HSE06 gives ZrRu5Si4 (space group P4/mmm, tetragonal) (strained +1.12% in shear between [001] and [100]) a DOS near EF (about ±0.2 eV) of 0.276 states/eV per atom, a strain energy per atom of -0.427 meV/atom and a shear stress τ of -0.171 GPa.
HSE06 predicts that BaRhCoSn2 (space group P4/nmm, tetragonal) (lattice parameters set to BaRhIrSn2 values) (remark: doubtful) has a DOS near EF (about ±0.2 eV) of 0.549 states/eV per atom.